DFT results

At the LAK level, HfZrO4 in P-4m2 (remark: doubtful: it includes the strain energy of another functional's geometry) shows a relative energy vs. Pmmn ordering of 0.042 meV per atom.